## ZnI2, Se substitutional on I in a sheet, on 1 of 24 sublattice sites
r2SCAN meta-GGA results
IP: 6.30 eV

## monoclinic Ti2PtNiSi2 (P21/m)
DFT (PBEsol) results
ΔHf: -0.99 eV per atom